First-principles data

crystal & system & functional & remark & result \\
\hline
Al substituting for Mo at the tetragonal MoSi$_{2}$(110)/Ti-terminated TiN(111) coincidence interface & solute occupying the most compressed Mo site, one per 0.71 nm², surface cells matched 4:9, rotated by 0.1°, TiN strained 0.9% and 0.6% & r²SCAN & not checked against measurements; an idealized interface, with no sites tried inside the TiN & segregation energy from substitutional solution in the MoSi$_{2}$ bulk (negative when the solute is bound) -0.08 eV \\
Mg substituting for Mo at the (112)[1-10] symmetric tilt grain boundary in C11b MoSi2 & substituting on the most compressed Mo site, one solute atom per 0.82 nm² & r²SCAN & not checked against measurements & segregation energy from substitutional solution in the MoSi$_{2}$ bulk (negative when the solute is bound) -0.32 eV \\
substitutional Si on an Mo site at the coincidence interface between tetragonal MoSi$_{2}$(110) and Ru(0001) & substituting on the most open Mo site, one antisite atom per 1.24 nm², matched at 7:19 surface cells, rotated by 4.2°, Ru strained by 1.6% and 1.3% & r²SCAN & not checked against measurements; an idealized interface, with no sites tried inside the Ru; a lower structure may exist; a lower, rearranged form isn't counted & segregation energy from substitutional solution in the MoSi$_{2}$ bulk (negative when the solute is bound) -3.52 eV \\
B atom replacing Si at the coincident-lattice interface between tetragonal MoSi$_{2}$(110) and the O-terminated (0001) face of α-quartz SiO$_{2}$ & 1.59 nm² of interface per solute atom, surface cell ratio 9:7, relative rotation 19°, residual SiO$_{2}$ strain 4.4% / 4% & PBEsol & not checked against measurements; an idealized interface, with no sites tried inside the SiO2; the partner has distorted; the solute relaxes over 1 Å off that site & impurity segregation energy at the most favourable site with respect to a substitutional lattice site in bulk MoSi$_{2}$ (negative = exothermic) -1.27 eV \\
substitutional B on an Si site at the coincidence interface between tetragonal MoSi$_{2}$(110) and Ti(0001) & solute on the most open Si site, 0.71 nm² per solute atom, 4:9 surface-cell match, 0.1° rotation, Ti strain 2.8% and 2.5% & r²SCAN & not checked against measurements; an idealized interface, with no sites tried inside the Ti; a lower structure may exist; a lower, rearranged form isn't counted & segregation energy from substitutional solution in the MoSi$_{2}$ bulk (negative when the solute is bound) -0.09 eV \\
P in place of Mo at the MoSi$_{2}$(110) (tetragonal) / TaN(0001) (WC-type, N-terminated) coincidence interface & solute at the most open of the Mo sites, 0.71 nm² of interface per solute, matching 4:9 surface unit cells, rotated 0.1°, TaN at 2.8% and 2.5% strain & r²SCAN & not checked against measurements; an idealized interface, with no sites tried inside the TaN; the solute relaxes over 1 Å off that site & segregation energy from substitutional solution in the MoSi$_{2}$ bulk (negative when the solute is bound) -3.99 eV \\
P substituting for Mo at the coincidence interface of tetragonal MoSi2(110) with β-Si3N4(0001) & substituting for Mo 1.0 Å from the interface plane, one solute atom per 0.53 nm², matched at 3:1 surface cells, rotated by 29.9°, Si3N4 strained by 3.1% and 2.8% & r²SCAN & not checked against measurements; an idealized interface, with no sites tried inside the Si3N4 & segregation energy from substitutional solution in the MoSi$_{2}$ bulk (negative when the solute is bound) -4.73 eV \\
Si-site P substitution at the coincidence interface joining tetragonal MoSi$_{2}$(110) to Si-terminated 3C-SiC(111) & solute occupying the most compressed Si site, one per 0.71 nm², surface cells matched 4:9, rotated by 0.1°, SiC strained -2% and -2.3% & r²SCAN & not checked against measurements; an idealized interface, with no sites tried inside the SiC & segregation energy from substitutional solution in the MoSi$_{2}$ bulk (negative when the solute is bound) -0.46 eV \\